Simulation summary

Formula, Symmetry, System, Theory, Remark, Result
FeSi-type ruthenium monosilicide, -, -, MACE-MPA-0 (machine-learned potential), -, V/N 13.2 A^3/atom
TaNb2VN4, "Pmm2, orthorhombic", +2% biaxial strain in the (001) plane, DFT (r2SCAN), -, E(ε) − E(0) 18.72 meV atom⁻¹; mean in-plane stress σ∥ (positive = tensile) 14.43 GPa
Sc2GeO4, R-3m, at 1.5 GPa, DFT-PBEsol, -, V/N 12.6 A^3/atom
Mg2RuFeO6, R3, R3 order with 23% unlike pairs, hybrid DFT (HSE06), "doubtful: the run may have ended in a false, metastable or unconverged electronic or spin state", calculated bandgap 0.00 eV
SrBi2O4, "C2/m, monoclinic", at 3 GPa, r²SCAN+D3(BJ), -, distance from O to its farthest first-shell neighbor 2.271 Å; dilatation ΔV/V -7.329 %
CaB2S4, "I4/m, tetragonal", -, PET-MAD-S 1.6 (machine-learned potential), -, formation enthalpy -1.06 eV per atom
HgAl4As4Se, "R3m, rhombohedral", -, DFT (r2SCAN), -, me* 0.13 m_0
cubic antiperovskite Ba3SnO, -, -, DFT (r2SCAN), -, B0 41 GPa
K2ZrTaO6, "Fm-3m, cubic", +1.5% biaxial strain in the (001) plane, HSEsol, -, calculated bandgap 0.00 eV
FePtSe4, "P21/c, monoclinic", -, PET-OMat-S (machine-learned potential), -, isotropic shear modulus μ (Hill approximation) 55.98 GPa; modulus of elasticity (Hill average) 142.9 GPa; Voigt-Reuss-Hill Poisson ratio ν_VRH 0.276; longitudinal wave velocity of the polycrystalline aggregate 4.581 km/s; transverse acoustic velocity vT in polycrystalline form 2.547 km/s; Debye characteristic temperature from elastic data 321.2 K
SrLaVO4, Cmmm, -, DFT-PBEsol, -, formation enthalpy -2.97 eV per atom
ScTaCo4Ga2, "P-6m2, hexagonal", -, DFT (LDA), -, density of states N(E) averaged over approximately EF ± 0.2 eV 1.142 states/eV per atom; near-EF spin polarization -11.03 %; largest on-site spin moment 0.155 μ_B